HSE06 gives the (010) surface of Sm2(CN2)3 (C2/m) (ending in Sm2(CN2)3 over Sm2(CN2)3, from the bulk band edges) (remark: 4f levels left out) an electron affinity of 2.42 eV. r²SCAN predicts that an Y6Ru2In(101) slab (Immm, orthorhombic) (top layer In, then Ru and, on the other side, top layer Ru, then Y) has an average surface energy of 1.12 J m⁻² and a mean tensile surface stress τ (in-plane average) of 0.6 N/m.